First-principles data

| Formula | Space group | observed | Functional | Remark | Result |
|---|---|---|---|---|---|
| tetragonal barium titanate (100)/cubic CsHgF3(100) heterostructure | - | - | r2SCAN+rVV10 with HSE06 band edges | - | valence band step from CsHgF3 to BaTiO3 -0.281 eV; conduction band step from CsHgF3 to BaTiO3 0.672 eV |
| orthorhombic potassium niobate (100) with a cubic iridium(100) overlayer, lattice match 2 | - | - | r2SCAN+rVV10 with HSE06 band edges | this method failed a lab check: a barrier's change between two metals on one substrate | n-SBH 0.324 eV; p-SBH 2.97 eV |
| CdS0.9375Te0.0625/MgSe on InP(001) | - | - | HSE06+SOC | - | conduction band step from CdS0.9375Te0.0625 to MgSe 1.23 eV; valence band step from MgSe to CdS0.9375Te0.0625 0.505 eV; calculated energy gap of CdS0.9375Te0.0625 1.79 eV; calculated energy gap of MgSe 3.52 eV |
| GaSb/In0.0625Ga0.9375Sb on In0.0625Ga0.9375Sb(001) | - | - | HSE06+SOC | - | conduction band step from GaSb to In0.0625Ga0.9375Sb -0.0712 eV; valence band step from In0.0625Ga0.9375Sb to GaSb 0.0113 eV; calculated energy gap of GaSb 0.538 eV; calculated energy gap of In0.0625Ga0.9375Sb 0.478 eV |
| Ge/CdS on In0.1875Al0.1875Ga0.625As(110) | - | the interface of Ge with CdS: valence band offset = 1.73 eV (Ge's edge is the higher, no intralayer) | HSE06+SOC | - | valence band step from CdS to Ge 1.89 eV; calculated energy gap of Ge 0.436 eV; calculated energy gap of CdS 2.07 eV |
| tetragonal Zr3GeO8(103)/TiSi2-type RuAl2(111) stack | - | - | r2SCAN+rVV10 | - | work of separation 2.68 J/m²; shortest interatomic distance across the interface 1.78 angstrom; interfacial dipole 0.110 eV |
| cubic yttrium antimonide (100)/marcasite-type copper diselenide (101) stack | - | - | r2SCAN+rVV10 | - | work of separation 0.959 J/m²; shortest interatomic distance across the interface 2.88 angstrom; V_CPD -1.15 eV |
| Ba2TiS4 | Pnma | - | r2SCAN | - | density ρ 3.83 g cm⁻³; formation energy with respect to competing phases -15 meV per atom; energy of cohesion 5.05 eV atom⁻¹ |
| B2 YAg(111)/fcc copper(111) stack | - | - | r2SCAN+rVV10 | - | work of separation 2.65 J/m²; shortest interatomic distance across the interface 2.57 angstrom; V_CPD -1.49 eV |
| orthorhombic calcium titanate (100)/cubic zinc sulfide (110) stack | - | - | r2SCAN+rVV10 | - | work of separation 1.11 J/m²; shortest interatomic distance across the interface 2.01 angstrom; interfacial dipole -1.50 eV |
| platinum containing dissolved cadmium at 550 kelvin | - | - | r2SCAN | - | strongest segregation energy -0.500 eV; solute misfit volume 2.81 Å^3 |
| cubic barium selenide (100)/Ruddlesden-Popper Ca3Ti2O7(100) heterostructure | - | - | r2SCAN+rVV10 with HSE06 band edges | - | valence band step from Ca3Ti2O7 to BaSe 1.03 eV; conduction band step from Ca3Ti2O7 to BaSe -0.335 eV |
| anti-PbCl2-type cesium sulfide (100) with an A15 Nb3Au(100) overlayer | - | - | r2SCAN+rVV10 with HSE06 band edges | this method failed a lab check: a barrier's change between two metals on one substrate | n-SBH 1.20 eV; p-SBH 2.02 eV |
| orthorhombic Si2CN4(100)/rhombohedral germanium telluride (11-20) heterostructure, lattice match 2 | - | - | r2SCAN+rVV10 with HSE06 band edges | - | valence band step from GeTe to Si2CN4 -2.14 eV; conduction band step from GeTe to Si2CN4 2.92 eV |
| tetragonal ordered AgGa0.5Al0.5S2 | I-4 | - | HSEsol | - | calculated minimum direct band gap 2.64 eV; density ρ 4.39 g cm⁻³; formation energy with respect to competing phases 1 meV per atom |
| P63/mmc Ti2AlC(0001) on Fm-3m PbS(111) | - | - | r2SCAN+rVV10 | - | shortest interatomic distance across the interface 2.42 angstrom; interfacial dipole 1.50 eV |
| molybdenum(110) coating on sodium oxide (111) | - | - | r2SCAN+rVV10 with HSE06 band edges | - | n-SBH 2.43 eV |
| Cmce P(010) on Aem2 Bi2TeO5(100) | - | - | r2SCAN+rVV10 | - | work of separation 0.332 J/m²; shortest interatomic distance across the interface 3.08 angstrom; interfacial dipole -0.0539 eV |
| P-6m2 GaSe(0001) on R-3m Al4C3(0001) | - | - | r2SCAN+rVV10 with HSE06 band edges | - | valence band step from Al4C3 to GaSe -0.829 eV; conduction band step from Al4C3 to GaSe -1.19 eV |
| MgI2 on PdS2 | - | - | r2SCAN+rVV10 with HSE06 band edges | this method failed a lab check: barrier for holes | valence band step from MgI2 to PdS2 0.572 eV |
| PtS2 on ZrS3 | - | - | r2SCAN+rVV10 with HSE06 band edges | this method failed a lab check: barrier for holes | valence band step from PtS2 to ZrS3 0.244 eV |
| bcc sodium(100)/rock-salt magnesium oxide (100) stack | - | - | r2SCAN+rVV10 | - | shortest interatomic distance across the interface 2.56 angstrom; interfacial dipole 0.813 eV |
| orthorhombic SrN6(011)/tetragonal manganese(II) fluoride (100) stack | - | - | r2SCAN+rVV10 | - | work of separation 0.679 J/m²; shortest interatomic distance across the interface 2.10 angstrom; interfacial dipole -0.208 eV |
| δ-NbN(100)/tetragonal BST50(100) [perovskite (110)] stack | - | - | r2SCAN+rVV10 | this method failed a lab check: work of separation | work of separation 1.51 J/m² |